Computed values

[r2SCAN+rVV10] InTe(110) on a rhombohedral GeTe(11-20) substrate: shortest film–substrate distance = 2.87 Å, interface dipole Δ = -0.09 eV
[r2SCAN+rVV10] TiN(100) on a Ca3SnO(100) substrate: shortest film–substrate distance = 1.99 Å, interface dipole Δ = 0.94 eV
[r2SCAN+rVV10] Pt2Te3(0001) on a BaCl2(001) substrate: shortest film–substrate distance = 3.33 Å, interface dipole Δ = 0.10 eV
[r2SCAN+rVV10] RuAl(100) on an InGaO3(11-20) substrate: shortest film–substrate distance = 2.06 Å, interface dipole Δ = 0.50 eV